When a sheet of PdSeO3 (P21/m) (2 layers) is calculated with optB88-vdW, the E_vac − E_VBM is 5.31 eV.
When a nanosheet of rhombohedral GeSb₂Se₂Te₂ (R3m) (1 ML) is calculated with DFT (LDA) (remark: doubtful), the E_vac − E_VBM is 5.20 eV.